Simulation summary

When an iron atom occupying a silicon lattice site in α-quartz silica (charge +1, spin 3/2, about C2 symmetry) is calculated with PBEsol on HSE06 geometries, the summed spin population Σρ(Fe) is 2.20 electrons, the summed spin population Σρ(O) is 0.74 electrons and the summed spin population Σρ(Si) is 0.06 electrons.